Task: estimate the DFT-r2SCAN result for BaAl2O3(TeO3) in Pmn21.
Answer: volume 20.9 Å³/atom